PBE0-D3(BJ) run on gas-phase reaction GeH2Me2 → GeHMe2 + H finished: bond dissociation energy at 298 K (as an enthalpy) = 343.6 kJ/mol, entropy of reaction, ΔS_rxn (T = 298 K, P = 1 bar) = 125 J/(mol K)
CCSD(T)//PBE0-D3(BJ) run on gas-phase reaction TeMe(NEtMe) → TeMe + NEtMe (remark: not checked against measurements; spin-orbit coupling is treated only roughly) finished: bond dissociation energy at 298 K (as an enthalpy) = 175.1 kJ/mol
ωB97M-V//PBE0-D3(BJ) run on the gas-phase reaction InMe2(SMe) → InMe2 + SMe (remark: not checked against measurements) finished: bond dissociation energy at 298 K (as an enthalpy) = 305.5 kJ/mol, G(products) − G(reactants) at 298 K and 1 bar = 259 kJ/mol, G(products) − G(reactants) at 500 K and 1 bar = 224 kJ/mol, G(products) − G(reactants) at 700 K and 1 bar = 190 kJ/mol
ωB97M-V//PBE0-D3(BJ) run on gas-phase reaction InH3(CO) → InH3 + CO (remark: this method missed its lab check) finished: bond dissociation energy at 298 K (as an enthalpy) = 21.7 kJ/mol, G(products) − G(reactants) at 298 K and 1 bar = -11 kJ/mol, G(products) − G(reactants) at 500 K and 1 bar = -33 kJ/mol, G(products) − G(reactants) at 700 K and 1 bar = -55 kJ/mol
ωB97M-V//PBE0-D3(BJ) run on gas-phase reaction Si(OMe)3(OEt) → Si(OMe)3 + OEt (remark: not checked against measurements) finished: bond dissociation energy at 298 K (as an enthalpy) = 521.6 kJ/mol, G(products) − G(reactants) at 298 K and 1 bar = 462 kJ/mol, G(products) − G(reactants) at 500 K and 1 bar = 421 kJ/mol, G(products) − G(reactants) at 700 K and 1 bar = 379 kJ/mol
CCSD(T)//PBE0-D3(BJ) run on gas-phase reaction Hf(OMe)4 → Hf(OMe)3 + OMe (remark: not checked against measurements) finished: bond dissociation energy at 298 K (as an enthalpy) = 495.5 kJ/mol
ωB97M(2)//PBE0-D3(BJ) run on gas-phase reaction Rh(acac)(chd) → Rh(acac) + chd, acac: acetylacetonato, chd: 1,3-cyclohexadiene (remark: not checked against measurements; a ground state's spin is unsure) finished: bond dissociation energy at 298 K (as an enthalpy) = 341.3 kJ/mol
ωB97M(2)//PBE0-D3(BJ) run on gas-phase reaction TiCl4(PH3) → TiCl4 + PH3 (remark: not checked against measurements) finished: bond dissociation energy at 298 K (as an enthalpy) = 16.6 kJ/mol
ωB97M-V//PBE0-D3(BJ) run on the gas-phase reaction LaCp3(SMe2) → LaCp3 + Me2S (remark: not checked against measurements) finished: bond dissociation energy at 298 K (as an enthalpy) = 70.9 kJ/mol, G(products) − G(reactants) at 298 K and 1 bar = 24 kJ/mol, G(products) − G(reactants) at 500 K and 1 bar = -10 kJ/mol, G(products) − G(reactants) at 700 K and 1 bar = -43 kJ/mol
CCSD(T)//PBE0-D3(BJ) run on gas-phase reaction Sb(OMe)3 → Sb(OMe)2 + OMe (remark: not checked against measurements) finished: bond dissociation energy at 298 K (as an enthalpy) = 323.5 kJ/mol
ωB97M-V//PBE0-D3(BJ) run on gas-phase reaction YPhCl2 → YCl2 + Ph (remark: not checked against measurements) finished: bond dissociation energy at 298 K (as an enthalpy) = 341.1 kJ/mol, G(products) − G(reactants) at 298 K and 1 bar = 292 kJ/mol, G(products) − G(reactants) at 500 K and 1 bar = 257 kJ/mol, G(products) − G(reactants) at 700 K and 1 bar = 221 kJ/mol
CCSD(T)//PBE0-D3(BJ) run on gas-phase reaction Ta(NtBu)(OH)3 → Ta(NtBu)(OH)2 + OH (remark: not checked against measurements) finished: bond dissociation energy at 298 K (as an enthalpy) = 522.6 kJ/mol
ωB97M(2)//PBE0-D3(BJ) run on the gas-phase reaction ZrFCl3 → ZrFCl2 + Cl (remark: not checked against measurements) finished: bond dissociation energy at 298 K (as an enthalpy) = 477.7 kJ/mol
r2SCAN-D4//PBE0-D3(BJ) run on gas-phase reaction Ag(NMe2) → Ag + NMe2 (remark: not checked against measurements) finished: bond dissociation energy at 298 K (as an enthalpy) = 110.0 kJ/mol
r2SCAN-D4//PBE0-D3(BJ) run on the gas-phase reaction CFCl3 → CFCl2 + Cl finished: bond dissociation energy at 298 K (as an enthalpy) = 296.8 kJ/mol
r2SCAN-D4//PBE0-D3(BJ) run on gas-phase reaction ZrCp2Et2 → ZrCp2Et + Et (remark: not checked against measurements) finished: bond dissociation energy at 298 K (as an enthalpy) = 197.7 kJ/mol
ωB97M-V//PBE0-D3(BJ) run on gas-phase reaction Zn(NMe2)(OiPr) → Zn(NMe2) + OiPr (remark: not checked against measurements) finished: bond dissociation energy at 298 K (as an enthalpy) = 363.4 kJ/mol, G(products) − G(reactants) at 298 K and 1 bar = 313 kJ/mol, G(products) − G(reactants) at 500 K and 1 bar = 274 kJ/mol, G(products) − G(reactants) at 700 K and 1 bar = 235 kJ/mol
r2SCAN-D4//PBE0-D3(BJ) run on the gas-phase reaction Mn(SiH3)(CO)5 → Mn(SiH3)(CO)4 + CO (remark: this method missed its lab check) finished: bond dissociation energy at 298 K (as an enthalpy) = 202.7 kJ/mol
r2SCAN-D4//PBE0-D3(BJ) run on gas-phase reaction Ni(PF3)4 → Ni(PF3)3 + PF3 (remark: this method missed its lab check) finished: bond dissociation energy at 298 K (as an enthalpy) = 174.3 kJ/mol
PBE0-D3(BJ) run on gas-phase reaction Si(NMe2)3(NSi2H6) → Si(NMe2)3 + NSi2H6, NSi2H6: disilylamido (remark: not checked against measurements) finished: bond dissociation energy at 298 K (as an enthalpy) = 482.0 kJ/mol, entropy of reaction, ΔS_rxn (T = 298 K, P = 1 bar) = 230 J/(mol K)
r2SCAN-D4//PBE0-D3(BJ) run on the gas-phase reaction NiCl → Ni + Cl (remark: a ground state's spin is unsure) finished: bond dissociation energy at 298 K (as an enthalpy) = 371.8 kJ/mol
ωB97M-V//PBE0-D3(BJ) run on gas-phase reaction GeMe3F → GeMe3 + F finished: bond dissociation energy at 298 K (as an enthalpy) = 559.3 kJ/mol, G(products) − G(reactants) at 298 K and 1 bar = 517 kJ/mol, G(products) − G(reactants) at 500 K and 1 bar = 488 kJ/mol, G(products) − G(reactants) at 700 K and 1 bar = 459 kJ/mol
ωB97M(2)//PBE0-D3(BJ) run on the gas-phase reaction Ge(NMe2)4 → Ge(NMe2)3 + NMe2 (remark: not checked against measurements) finished: bond dissociation energy at 298 K (as an enthalpy) = 313.8 kJ/mol
ωB97M-V//PBE0-D3(BJ) in PySCF run on gas-phase reaction CH4 → CH3 + H finished: bond dissociation energy at 298 K (as an enthalpy) = 439.0 kJ/mol